1. cleavage of adsorbed SiH2I2 to adsorbed SiHI2 plus adsorbed H on Ru/Si-terminated CsCl-type RuSi(110) precovered to 2.1 tmm per nm², 0.97 nm² cell, tmm: trimethylenemethane: optB88-vdW//rev-vdW-DF2 (remark: not checked against measurements; the surface itself rearranges; the layer rearranges into a higher form than its reference, and a lower one may exist; it may split as it lands) reaction energy (each species adsorbed separately) -1.01 eV
2. Sb substituting for Si at the coincidence interface of Si-terminated CoSi2(111) with N-terminated wurtzite AlN(000-1), one solute atom per 1.10 nm², matched at 9:13 surface cells, rotated by 13.9°, AlN strained by 0.7% and 0.7%: DFT (PBEsol) (remark: not checked against measurements; an idealized interface, with no sites tried inside the AlN) segregation energy from a substitutional site in bulk CoSi2 (negative if bound) (most stable site) -1.16 eV